First-principles data

Compound  Symmetry  Method  Calculated smallest direct gap [eV]  Calculated band gap in the presence of spin-orbit coupling [eV]
C₇H₆N₄  #14  DFT-HSE06  4.18  4.18